At the r²SCAN level, BeCe2S4 in P21/m shows an electron density of states mass of 0.65 m_e, an effective density of conduction states at 300 K of 1.3e+19 per cm³, a distance to the next conduction band of its spin of 0.33 eV, a hole density of states mass of 18 m_e, an effective density of valence states at 300 K of 2e+21 per cm³ and a distance to the next valence band of its spin of 0.01 eV.

At the r2SCAN+rVV10 level, Br8H2PuRb in P-1 shows an electron density of states mass of 22 m_e, an effective density of conduction states at 300 K of 2.7e+21 per cm³, a distance to the next conduction band of its spin of 0.08 eV, a hole mass of 4.3 m_e, a hole density of states mass of 5.6 m_e and an effective density of valence states at 300 K of 3.3e+20 per cm³.

At the r²SCAN level, FNa5O16Si4Y4 in I-4 shows an electron density of states mass of 0.53 m_e, an effective density of conduction states at 300 K of 9.8e+18 per cm³, a distance to the next conduction band of 0.83 eV, a hole mass of 9.7 m_e, a hole density of states mass of 11 m_e and an effective density of valence states at 300 K of 9.7e+20 per cm³.

At the r²SCAN level, AsCuSe2 in Pna21 shows an electron density of states mass of 0.92 m_e, an effective density of conduction states at 300 K of 2.2e+19 per cm³, a distance to the next conduction band of 0.74 eV, a hole mass of 0.99 m_e, a hole density of states mass of 1.8 m_e and an effective density of valence states at 300 K of 5.9e+19 per cm³.

According to r2SCAN+rVV10, AgAsSe2 in R-3 has an electron density of states mass of 1.2 m_e, an effective density of conduction states at 300 K of 3.1e+19 per cm³, a distance to the next conduction band of 0.36 eV, a hole mass of 1.4 m_e, a hole density of states mass of 5.0 m_e and an effective density of valence states at 300 K of 2.8e+20 per cm³.

At the r²SCAN level, Cu3S2Se2Ta in Cmm2 shows an electron density of states mass of 2.1 m_e, an effective density of conduction states at 300 K of 7.7e+19 per cm³, a distance to the next conduction band of 0.46 eV, a hole mass of 0.91 m_e, a hole density of states mass of 1.2 m_e and an effective density of valence states at 300 K of 3.5e+19 per cm³.

At the r²SCAN level, F12Na6V in P-1 shows an electron density of states mass of 19 m_e, an effective density of conduction states at 300 K of 2.1e+21 per cm³, a distance to the next conduction band of its spin of 0.32 eV, a hole density of states mass of 25 m_e, an effective density of valence states at 300 K of 3.1e+21 per cm³ and a distance to the next valence band of its spin of 0.03 eV.

At the r2SCAN+rVV10 level, KBaVS4 in P21/m shows an electron density of states mass of 2.5 m_e, an effective density of conduction states at 300 K of 1e+20 per cm³, a distance to the next conduction band of 0.13 eV, a hole mass of 1.5 m_e, a hole density of states mass of 3.5 m_e and an effective density of valence states at 300 K of 1.7e+20 per cm³.

At the r2SCAN+U level, MoO8RbV2 in P-1 shows an electron density of states mass of 3.5 m_e, an effective density of conduction states at 300 K of 1.6e+20 per cm³, a distance to the next conduction band of its spin of 0.37 eV, a hole mass of 4.4 m_e, a hole density of states mass of 9.7 m_e and an effective density of valence states at 300 K of 7.6e+20 per cm³.

At the r²SCAN level, Li2MgO4Pd in P2/m shows an electron density of states mass of 3.5 m_e, an effective density of conduction states at 300 K of 1.6e+20 per cm³, a distance to the next conduction band of 1.08 eV, a hole mass of 2.2 m_e, a hole density of states mass of 2.9 m_e and an effective density of valence states at 300 K of 1.2e+20 per cm³.

According to r²SCAN, HfS5Sr2Zn in Cmc21 has an electron density of states mass of 0.90 m_e, an effective density of conduction states at 300 K of 2.1e+19 per cm³, a distance to the next conduction band of 0.27 eV, a hole mass of 1.0 m_e, a hole density of states mass of 1.2 m_e and an effective density of valence states at 300 K of 3.1e+19 per cm³.

According to r2SCAN+rVV10, Dy2Rb2S6U in C2/m has an electron density of states mass of 13 m_e, an effective density of conduction states at 300 K of 1.2e+21 per cm³, a distance to the next conduction band of its spin of 0.20 eV, a hole density of states mass of 22 m_e, an effective density of valence states at 300 K of 2.6e+21 per cm³ and a distance to the next valence band of its spin of 0.01 eV.

At the r2SCAN+U level, YCrF7 in P21/c shows an electron density of states mass of 16 m_e, an effective density of conduction states at 300 K of 1.7e+21 per cm³, a distance to the next conduction band of its spin of 0.00 eV, a distance to the conduction bottom of the other spin of 1.51 eV, a hole mass of 17 m_e and a hole density of states mass of 11 m_e.

At the r²SCAN level, TlNpMoO6 in P-31c shows an electron density of states mass of 3.5 m_e, an effective density of conduction states at 300 K of 1.6e+20 per cm³, a distance to the next conduction band of its spin of 0.02 eV, a distance to the conduction bottom of the other spin of 0.25 eV, a hole mass of 13 m_e and a hole density of states mass of 9.2 m_e.

According to r²SCAN, CoLiN2Sr2 in P42/mnm has an electron density of states mass of 0.49 m_e, an effective density of conduction states at 300 K of 8.7e+18 per cm³, a distance to the next conduction band of its spin of 0.50 eV, a distance to the conduction bottom of the other spin of 0.12 eV, a hole mass of 7.5 m_e and a hole density of states mass of 7.5 m_e.

According to r2SCAN+U, BMnO4Sr in Pnma has an electron density of states mass of 4.8 m_e, an effective density of conduction states at 300 K of 2.6e+20 per cm³, a distance to the next conduction band of its spin of 0.00 eV, a distance to the conduction bottom of the other spin of 1.10 eV, a hole mass of 2.1 m_e and a hole density of states mass of 1.4 m_e.

According to r2SCAN+rVV10, C8H4N2O2 in P21/c has an electron density of states mass of 12 m_e, an effective density of conduction states at 300 K of 1e+21 per cm³, a distance to the next conduction band of 0.00 eV, a hole mass of 2.1 m_e, a hole density of states mass of 2.5 m_e and an effective density of valence states at 300 K of 9.6e+19 per cm³.

At the r2SCAN+rVV10 level, PdC10N2H10I2 in C2/m shows an electron density of states mass of 5.1 m_e, an effective density of conduction states at 300 K of 2.9e+20 per cm³, a distance to the next conduction band of 0.52 eV, a hole mass of 4.3 m_e, a hole density of states mass of 8.1 m_e and an effective density of valence states at 300 K of 5.7e+20 per cm³.

At the r²SCAN level, F14In3K5 in P4/mnc shows an electron density of states mass of 0.65 m_e, an effective density of conduction states at 300 K of 1.3e+19 per cm³, a distance to the next conduction band of 0.55 eV, a hole mass of 13 m_e, a hole density of states mass of 15 m_e and an effective density of valence states at 300 K of 1.5e+21 per cm³.

At the r²SCAN level, M-YTaO4 in C2/c shows an electron density of states mass of 3.2 m_e, an effective density of conduction states at 300 K of 1.4e+20 per cm³, a distance to the next conduction band of 0.04 eV, a hole mass of 2.3 m_e, a hole density of states mass of 2.8 m_e and an effective density of valence states at 300 K of 1.2e+20 per cm³.

At the r²SCAN level, Ba2CuO2F in R-3m shows an electron density of states mass of 3.5 m_e, an effective density of conduction states at 300 K of 1.7e+20 per cm³, a distance to the next conduction band of 1.36 eV, a hole mass of 13 m_e, a hole density of states mass of 24 m_e and an effective density of valence states at 300 K of 3e+21 per cm³.

According to r2SCAN+rVV10, Cu2I4LiNa in I-42m has an electron density of states mass of 0.26 m_e, an effective density of conduction states at 300 K of 3.4e+18 per cm³, a distance to the next conduction band of 0.96 eV, a hole mass of 1.8 m_e, a hole density of states mass of 3.8 m_e and an effective density of valence states at 300 K of 1.9e+20 per cm³.

At the r2SCAN+rVV10 level, Br4Gd4Os in C2/c shows an electron density of states mass of 2.8 m_e, an effective density of conduction states at 300 K of 1.2e+20 per cm³, a distance to the next conduction band of its spin of 0.08 eV, a hole mass of 1.9 m_e, a hole density of states mass of 4.4 m_e and an effective density of valence states at 300 K of 2.3e+20 per cm³.

According to r²SCAN, BaLaNbO6Sr in P222 has an electron density of states mass of 2.0 m_e, an effective density of conduction states at 300 K of 7.3e+19 per cm³, a distance to the next conduction band of 0.01 eV, a hole mass of 6.0 m_e, a hole density of states mass of 9.2 m_e and an effective density of valence states at 300 K of 7e+20 per cm³.